Computed values

PdGe2 (space group #58) was studied in r2SCAN, where its shortest Ge–Ge distance equals 2.51 Å and its nearest-neighbour Pd–Ge distance equals 2.53 Å.

ZnNpF6·3H2O (space group C2/c) was studied in r2SCAN, where its nearest-neighbour O–H distance equals 0.97 Å, its nearest-neighbour H–F distance equals 1.68 Å, its nearest-neighbour Zn–F distance equals 2.00 Å and its nearest-neighbour Np–F distance equals 2.23 Å.

Ga2FeTa3Hf3 (space group #189) was studied in r2SCAN, where its nearest-neighbour Ta–Fe distance equals 2.47 Å and its nearest-neighbour Hf–Ga distance equals 2.81 Å.

Within r2SCAN, NbTiN (space group #156) is found to have a nearest-neighbour Ti–N distance of 2.09 Å and a nearest-neighbour Nb–N distance of 2.19 Å.

EuKRb2F6 (space group #14) was studied in r2SCAN, where its nearest-neighbour Eu–F distance equals 2.23 Å, its nearest-neighbour K–F distance equals 2.60 Å and its nearest-neighbour Rb–F distance equals 2.80 Å.

CsH2F (space group #59) was studied in r2SCAN+rVV10, where its shortest H–H distance equals 0.74 Å and its nearest-neighbour Cs–F distance equals 2.91 Å.

Within r2SCAN, Ta4MnGe (space group P4/mcc) is found to have a shortest Ge–Ge distance of 2.55 Å, a shortest Mn–Mn distance of 2.55 Å and a nearest-neighbour Ta–Mn distance of 2.60 Å.

CrPd6Te2 (space group I4mm) was studied in r2SCAN, where its nearest-neighbour Pd–Te distance equals 2.62 Å, its nearest-neighbour Cr–Pd distance equals 2.73 Å and its shortest Pd–Pd distance equals 2.76 Å.

Li2Mo(PO4)2 (space group Cc) was studied in r2SCAN+U, where its nearest-neighbour P–O distance equals 1.51 Å, its nearest-neighbour Li–O distance equals 1.85 Å and its nearest-neighbour Mo–O distance equals 1.96 Å.

Cm2H4Se (space group R-3m) was studied in r2SCAN, where its shortest Cm–H bond length equals 2.24 Å and its shortest Cm–Se bond length equals 3.00 Å.

CrAg2Se2F (space group #59) was studied in r2SCAN, where its nearest-neighbour Ag–F distance equals 2.42 Å and its nearest-neighbour Cr–Se distance equals 2.52 Å.

C28H22Cd3O20P4 (space group #2) was studied in r2SCAN+rVV10, where its nearest-neighbour H–O distance equals 1.00 Å, its nearest-neighbour H–C distance equals 1.08 Å, its nearest-neighbour C–O distance equals 1.23 Å, its shortest C–C distance equals 1.38 Å, its nearest-neighbour P–O distance equals 1.51 Å and its nearest-neighbour Cd–O distance equals 2.19 Å.

MnPd5Zn2 (space group I4/mmm) was studied in r2SCAN, where its nearest-neighbour Pd–Zn distance equals 2.59 Å, its nearest-neighbour Mn–Pd distance equals 2.77 Å and its shortest Pd–Pd distance equals 2.77 Å.

AlAu4Ag2Y (space group #166) was studied in r2SCAN, where its nearest-neighbour Au–Al distance equals 2.57 Å, its nearest-neighbour Ag–Au distance equals 2.78 Å and its nearest-neighbour Y–Au distance equals 3.00 Å.

Within r2SCAN, TiCuGe (space group I4/mmm) is found to have a nearest-neighbour Cu–Ge distance of 2.52 Å and a nearest-neighbour Ti–Ge distance of 2.59 Å.

Within r2SCAN+rVV10, K2PaCl4F2 (space group C2/m) is found to have a nearest-neighbour Pa–F distance of 2.11 Å, a nearest-neighbour K–F distance of 2.68 Å and a nearest-neighbour Pa–Cl distance of 2.69 Å.

CH2O2·HF (space group #62) was studied in r2SCAN+rVV10, where its nearest-neighbour H–F distance equals 0.97 Å, its nearest-neighbour H–O distance equals 1.01 Å, its nearest-neighbour C–H distance equals 1.09 Å and its nearest-neighbour C–O distance equals 1.24 Å.

Within r2SCAN+rVV10, PaK7P4 (space group #31) is found to have a nearest-neighbour Pa–P distance of 2.62 Å, a nearest-neighbour K–P distance of 3.15 Å and a shortest K–K distance of 3.28 Å.

Within r2SCAN, Al6AuEu (space group #123) is found to have a shortest Al–Al distance of 2.54 Å, a nearest-neighbour Au–Al distance of 2.61 Å and a nearest-neighbour Eu–Al distance of 3.30 Å.

RhMnNb6 (space group #139) was studied in r2SCAN, where its shortest Nb–Nb distance equals 2.78 Å, its nearest-neighbour Nb–Mn distance equals 2.79 Å and its nearest-neighbour Nb–Rh distance equals 2.79 Å.

Within r2SCAN, eta-carbide-type Pt2Zr4O is found to have a nearest-neighbour Zr–O distance of 2.34 Å and a nearest-neighbour Zr–Pt distance of 2.76 Å.

Within r2SCAN, Ca5PdZn4 (space group P4/mmm) is found to have a nearest-neighbour Ca–Pd distance of 3.07 Å and a nearest-neighbour Ca–Zn distance of 3.12 Å.

Within r2SCAN+rVV10, InTl2NaI4 (space group #10) is found to have a nearest-neighbour Na–I distance of 3.27 Å, a nearest-neighbour In–I distance of 3.39 Å and a nearest-neighbour Tl–I distance of 3.43 Å.

Within r2SCAN+rVV10, SrPS4 (space group #2) is found to have a nearest-neighbour P–S distance of 2.00 Å, a shortest S–S distance of 2.11 Å and a nearest-neighbour Sr–S distance of 3.04 Å.